First-principles data

## Si-H oxidation in Si(SiH3)(OH)2-H by H2O2 with HF in water (Si cluster model), 3 additional explicit water molecules, 1 M preassociated etchant, stepwise oxidation
ωB97M-V/SMD//B3LYP-D4 results
remark: this method missed its lab check
electronic energy of the reactant complex relative to the separated reactants: -40.3 kJ/mol
electronic energy of the first transition state relative to the separated reactants (Si-O forms and 2 H transfers): 12.8 kJ/mol
electronic energy of the intermediate relative to the separated reactants (adduct): 4.4 kJ/mol
electronic energy of the product complex relative to the separated reactants: -524.6 kJ/mol